DFT results

## In2SSe2 in I41md
SevenNet-l3i5 (machine-learned potential) results
E_f: -0.51 eV atom⁻¹

## Ba2KO5Sb in Immm
LDA results
E_f: -2.42 eV atom⁻¹

## CuW in Pmmn
WC results
remark: doubtful: it includes the strain energy of another functional's geometry
E_f: 0.32 eV atom⁻¹

## BiSbOSe2 in Cmc21
r2SCAN results
E_f: -0.58 eV atom⁻¹

## half-Heusler CoSbZr in F-43m
vdW-DF2 results
E_f: -0.60 eV atom⁻¹

## CdSnSr in P63mc
PET-OMat-S (machine-learned potential) results
E_f: -0.55 eV atom⁻¹

## I6K2LiY in R3
PET-MAD-S 1.6 (machine-learned potential) results
E_f: -1.76 eV atom⁻¹

## SnO2 in Cc
SCAN results
E_f: -1.42 eV atom⁻¹
lab value: SnO2 (tetragonal, P42/mnm): formation enthalpy -580.7 kJ/mol, or -2.006 eV/atom (298 K)

## TaWTi2Si4 in Pmm2
SevenNet-l3i5 (machine-learned potential) results
E_f: -0.41 eV atom⁻¹

## In2Mn3Ti6Tl in Cmmm
LDA results
E_f: -0.27 eV atom⁻¹

## HfMoTaW in Cmm2
r²SCAN+SOC results
E_f: 0.06 eV atom⁻¹

## AlGa2Pt3Y6 in C2
HSE06 results
E_f: -1.02 eV atom⁻¹

## MoO4Sr in Cmcm
BEEF-vdW results
remark: doubtful: it includes the strain energy of another functional's geometry
E_f: -2.63 eV atom⁻¹
lab value: MoO4Sr (I41/a): formation enthalpy -370 kcal/mol, or -2.67 eV/atom (298 K)

## BrCl4Cs2OTa in I4mm
r2SCAN results
E_f: -2.14 eV atom⁻¹

## FeNbTi in Imma
PET-OMat-S (machine-learned potential) results
E_f: -0.06 eV atom⁻¹

## Ba3OSe2 in P-3m1
SevenNet-0 (machine-learned potential) results
E_f: -2.15 eV atom⁻¹

## CuS in F-43m
MACE-MPA-0 (machine-learned potential) results
E_f: -0.19 eV atom⁻¹
lab value: CuS (P63/mmc): formation enthalpy -53.1 kJ/mol (298 K)

## AlLa2Rh3 in R-3m
OFR2 results
remark: doubtful: it includes the strain energy of another functional's geometry
E_f: -0.85 eV atom⁻¹

## As3B2Ga2Sb in Cm
HSE06 results
E_f: -0.02 eV atom⁻¹

## ordered LaAl1.5Ga0.5 in Pmm2
r²SCAN+D3(BJ) results
E_f: -0.59 eV atom⁻¹

## SnGe5Pb2 in R3m
r2SCAN results
E_f: 0.19 eV atom⁻¹

## AuMg5 in P-62m
HSE06 results
E_f: -0.21 eV atom⁻¹

## BiSbTl2 in I-42d
LDA results
E_f: 0.18 eV atom⁻¹

## CsAgBr2 in P4/nmm
LDA+SOC results
remark: doubtful: it includes the strain energy of another functional's geometry
E_f: -1.25 eV atom⁻¹

## Se6Sn2Ti in R-3
r²SCAN+rVV10 results
remark: doubtful: it includes the strain energy of another functional's geometry
E_f: -0.67 eV atom⁻¹

## CoRuSc4 in I422
PBEsol results
E_f: -0.34 eV atom⁻¹

## Pd3Al2 in I4/mmm
PET-OMAD-S (machine-learned potential) results
E_f: -0.85 eV atom⁻¹

## ordered Hf0.5Zr0.5V5 in C2/m
MACE-MPA-0 (machine-learned potential) results
E_f: 0.13 eV atom⁻¹

## ordered BaAg4Zn0.5Hg0.5 in P-6m2
PET-MAD-S 1.6 (machine-learned potential) results
E_f: -0.19 eV atom⁻¹

## IrMoNiW in Pmmm
HSE06 results
E_f: -0.08 eV atom⁻¹

## Ta2TiMo9 in Immm
PBEsol results
E_f: -0.12 eV atom⁻¹

## Al4C2SSe in I-4
r2SCAN results
E_f: -0.68 eV atom⁻¹